Compound	Symmetry	Case	Theory	Absolute Seebeck coefficient S(T = 300 K) at doping level N = 1e+18 cm⁻³ [μV/K]	Absolute Seebeck coefficient S(T = 300 K) at doping level N = 1e+19 cm⁻³ [μV/K]	Absolute Seebeck coefficient S(T = 300 K) at doping level N = 1e+20 cm⁻³ [μV/K]	Absolute Seebeck coefficient S(T = 300 K) at doping level N = 1e+21 cm⁻³ [μV/K]
BaTa6O16	Amm2	electrons	HSE06 + spin-orbit coupling	-542	-345	-163	-44